Calculated properties

reduced-density amorphous InGaZnO4 (ρ = 5.24 g cm⁻³), O atom (bonded to 2 In, 1 Ga and 1 Zn at 1.93 to 2.22 Å), defect-free, quenched sample 5 / LAK on r2SCAN geometries (remark: such values missed their lab check; a learned potential made the glass) / ¹⁷O quadrupolar coupling constant C_Q: 2.62 MHz
amorphous phase of In-Ga-Zn-O with 3:1:2 cation stoichiometry, O atom (of a hydroxyl; neighbours In at 2.32 Å (which has 6 O), In at 2.34 Å (6 O), In at 2.36 Å (6 O); H at 0.972 Å; 0.97 Å from the defect) at interstitial H (charge +1; as a hydroxyl; nearest metals In at 2.6 Å, In at 2.6 Å, In at 2.7 Å, In at 3.1 Å and In at 3.3 Å) / r2SCAN meta-GGA (remark: such values missed their lab check; a learned potential made the glass) / ¹⁷O quadrupolar coupling constant C_Q: -5.68 MHz / electric-field-gradient (EFG) asymmetry η: 0.43
amorphous phase of In-Ga-Zn-O with 2:2:1 cation stoichiometry, O atom (bonded to 2 In and 1 Ga; 3.63 Å from the defect) at interstitial H (charge +1; as a hydroxyl; nearest metals Ga at 2.3 Å, Zn at 2.5 Å, Zn at 2.9 Å, In at 3.0 Å and In at 3.1 Å) / HSE06 on r2SCAN geometries (remark: such values missed their lab check; a learned potential made the glass) / ¹⁷O quadrupolar coupling constant C_Q: 5.37 MHz
amorphous phase of In-Ga-Zn-O with 2:1:1 cation stoichiometry, O atom (bonded to 4 In at 2.07 to 2.39 Å), defect-free, quenched sample 2 / LAK on r2SCAN geometries (remark: such values missed their lab check; a learned potential made the glass) / ¹⁷O quadrupolar coupling constant C_Q: -4.05 MHz